Calculated properties

When orthorhombic Co$_2$Ni$_3$Si$_{10}$ (Immm, no. 71) (+0.8% uniaxial strain along [010]) is calculated with MACE-MPA-0 (machine-learned potential), the volume per atom is 13.2 Å³ per atom.
We ran DFT-PBEsol on CuPt-ordered In$_{0.5}$Ga$_{0.5}$P and found that its volume per atom is 22.7 Å³ per atom.
We ran DFT-PBE on monoclinic W$_2$MoGe$_3$Si$_3$ (Cm, no. 8) (-1.5% biaxial strain in the (001) plane) and found that its volume per atom is 14.2 Å³ per atom.
When tetragonal ordered InP$_{0.2}$As$_{0.8}$ (I$\bar{4}$, no. 82) (-2% biaxial strain in the (001) plane) is calculated with SevenNet-0 (machine-learned potential), the volume per atom is 28.3 Å³ per atom.
We ran DFT-r2SCAN on AuAg2Bi2 (Cmce) (at 0.5 GPa) and found that its volume per atom is 23.4 Å³ per atom.
We ran revPBE on rhombohedral CdTiN$_2$ (R$\bar{3}$m, no. 166) (+0.8% biaxial strain in the (0001) plane) and found that its calculated E$_g$^dir is 1.143 eV.
We ran DFT-r2SCAN on HfNi2Si2 (I4/mmm) and found that its density of electronic states g(E) within roughly 0.2 eV on either side of the Fermi level is 0.490 states/eV per atom.
We ran PET-OMAD-S (machine-learned potential) on YAl2BN4 (Pm) and found that its volume per atom is 11.0 Å³ per atom.